Calculated properties

formula; symmetry; system; theory; remark; average residual resistivity per at.% over crystal directions, dilute limit [μΩ cm per at.%]
Zr4Al3; P6/mmm; point defect Al_Zr, the 2e Zr site; PBEsol + defect scattering theory; not checked against measurements; 20.7
NbSi2; P6222; Co on Nb's site; RPBE + defect scattering theory; "not checked against measurements; it's magnetic in only some functionals"; 83.8